formula; space group; functional; result
Mg6In2N; P4/mmm; DFT (r2SCAN); "optical absorption per unit volume of a small spherical particle in water between 400 and 700 nm 14 μm²/μm³; optical absorption per unit volume of a small spherical particle in water between 700 and 1350 nm 4.7 μm²/μm³"
tetragonal BaMg6Ag2; #123; DFT (r2SCAN); "principal component of the electric field gradient at the barium site 3.24 ×10²¹ V/m²; electric field gradient asymmetry η at the barium nucleus 0.00; abs(C_Q) for Ba 18.5 MHz; position of the highest-frequency peak in the barium NQR spectrum 9.24 MHz; principal component of the electric field gradient at the silver site -5.11 ×10²¹ V/m²; electric field gradient asymmetry η at the silver nucleus 0.00"
monoclinic KCN5O3; #13; DFT (r2SCAN); formation energy per atom -0.2 eV per atom
Ca3GaAs3; Cmce; r2SCAN+rVV10; "electron effective mass along [010] 0.41 m_0; electron effective mass along [001] 0.42 m_0; conduction-band effective mass along a 0.73 m_0"